monoclinic hafnium oxide, Cr-on-Hf substitution (CrHf), net spin 1 μB at charge +1 and 2 μB at charge 0 | HSE06 (remark: the host also self-traps holes; such barriers missed their lab check, and real ones can be far lower) | classical barrier for hole capture at charge state 0 (configuration-coordinate diagram) 0.03 eV | ΔE_b for h⁺ capture (Marcus), initial charge state 0 0.04 eV
low quartz (silica), Ir-on-Si substitution (IrSi), net spin 2 μB at charge -3 and 1 μB at charge -4 | r2SCAN (remark: the spin is unsure; an unsure charge correction; such barriers missed their lab check, and real ones can be far lower) | classical electron capture barrier at charge -3 from the configuration coordinate diagram 0.23 eV | Marcus electron-capture barrier, q = -3 0.22 eV
beta-silicon nitride, Si-on-N antisite neighboring a N monovacancy (SiN–VN), on the N site with 3 Si neighbours at a mean 1.73 Å and the N site with 3 Si neighbours at a mean 1.74 Å, net spin 0 μB at charge 0 and 1 μB at charge -1, in a metastable form at charge -1 | DD-r2SCAN (remark: one charge is never the lowest (negative U); from an extrapolated curve; such barriers missed their lab check, and real ones can be far lower) | classical electron capture barrier at charge 0 from the configuration coordinate diagram 1.45 eV